formula	space group	case	method	remark	result
TiN (100), bare	-	reaction MoCl5 → MoCl4* + Cl* at a full inhibitor layer of benzenethiol (bound by PhSH → C6H5S* + ½ H2; 2.8 per nm²), less one molecule per cell,, 1.78 nm² periodic slab model	r²SCAN+rVV10	not checked against measurements; the inhibitors move aside, over an unknown barrier	energy of the adsorbed products relative to the separated reactants -4.56 eV
clean m-HfO$_{2}$(-111)	-	surface Hf atom (bonded to 6 O, and to O of the adsorbate; 1.3 Å below the adsorbate-free surface's top heavy atom) beside intact adsorbed H2O, surface concentration Γ = 0.76 nm⁻²	r²SCAN on r²SCAN+rVV10 geometries	at best metastable, as a reacted form is lower	ground-state QTAIM charge of Hf 2.65 e; final-state partial charge on Hf from Bader analysis, including the charge of the core hole 2.79 e
gas-phase dissociative electron attachment e⁻ + Ru(allyl)2(cod) → Ru(allyl)2⁻ + cod	-	cod: 1,5-cyclooctadiene	PBE0-D3(BJ)//ωB97X-D3(BJ)	not checked against measurements	thermodynamic threshold energy at 0 K 1.24 eV
titanium disilicide	No. 70	suspended (001)-oriented film, 0.43 nm in thickness,, a < b < c, 2 atomic layers thick	RPBE on rescaled r²SCAN geometries	this method missed its lab check on elements' work functions	work function 3.80 eV
β1-PdZn	-	-	LAK	not checked against measurements	Sharvin conductance per unit area through the (001) plane 0.916 ×10¹⁵ S/m²; Sharvin conductance per unit area through the (100) plane 0.631 ×10¹⁵ S/m²; Sharvin conductance per unit area through the (110) plane 0.540 ×10¹⁵ S/m²; Sharvin conductance per unit area through the (101) plane 0.701 ×10¹⁵ S/m²; Sharvin conductance per unit area through the (111) plane 0.666 ×10¹⁵ S/m²; ballistic conductance per area, mean over all planes 0.688 ×10¹⁵ S/m²
the gas-phase dissociative ionization e⁻ + NEtMe2 → (CH3)2NCHCH3⁺ + H + 2 e⁻	-	parent molecule: ethyldimethylamine	B2GP-PLYP-D3(BJ)//ωB97X-D3(BJ)	this method's mean absolute error is over its lab check's limit	thermodynamic threshold energy at 0 K 8.84 eV
amorphous Al2O3 with 7.2 OH per nm²	-	reaction O-H* + MoCp2H2 → O-MoH2(C5H5)* + CpH (MoCp2H2 = bis(cyclopentadienyl)dihydridomolybdenum) at a full inhibitor layer of bis(dimethylamino)dimethylsilane (bound by SiMe2(NMe2)2 + H* → SiC4H12N* + C2H7N; 1.8 per nm²), 1.11 nm² cell, gas at 10 Pa	transition-state theory on ωB97M-V//r²SCAN+rVV10	not checked against measurements; one patch of a glass that a learned potential made; the slab has a lower form; with estimated vibrations	Arrhenius activation energy of the surface reaction starting from the adsorbed state at 250 °C 2.67 eV; log10(k/s⁻¹) from the adsorbed state at 250 °C -13.5; log k$_{b}$ (base 10, backward reaction, s⁻¹) at 250 °C 5.7; log10 of the reactive sticking coefficient at 250 °C -25.0
amorphous MoO$_{3}$, OH coverage 4.1 nm⁻² (native MoOx model)	-	reaction MoCl5 → MoCl4* + Cl*, 1.46 nm² periodic slab model	HSE06-D3(BJ)//r²SCAN+rVV10	not checked against measurements; one patch of a glass that a learned potential made	reaction energy with the products still adsorbed and the surface annealed, referenced to the separated reactants -1.24 eV
surface reaction CH$_{2}$CHCH$_{2}$_ads → CH$_{2}$CHCH_ads + H_ads on single-crystal Ni(111)	-	-	harmonic transition-state theory on rev-vdW-DF2	this method missed its lab check on barriers	log10 of the forward rate constant in s⁻¹ at 200 °C 8.3; log10 of the forward rate constant in s⁻¹ at 300 °C 9.1; log10 of the forward rate constant in s⁻¹ at 400 °C 9.7; lg(k$_{rev}$/s⁻¹) at 300 °C, site-normalised, unit coverages 8.5
rutile TiO$_{2}$ codoped with 2 P_Ti and 2 N_O per 8 f.u.	-	lowest-energy configuration found, zero stress, space group C2	r²SCAN+rVV10	not checked against measurements; the rutile cell is partly reconstructed	effective coordination number of P 3.9; maximum P displacement from the ideal position 0.85 Å; maximum O displacement from the ideal position 0.75 Å; maximum N displacement from the ideal position 0.48 Å
dissociative electron ionisation of isolated Co(SiH$_{3}$)(CO)$_{2}$ (products: Co(SiH$_{3}$)(CO), CO⁺, 2 e⁻)	-	-	r²SCAN-D4//ωB97X-D3(BJ)	not checked against measurements; a ground state's spin is unsure	thermodynamic threshold energy at 0 K 15.15 eV
diffusion of the Si self-interstitial in bulk MnP-type NiSi	-	-	PBEsol	not checked against measurements; the defect's lowest form includes an antisite, and might come apart	activation barrier for migration 1.13 eV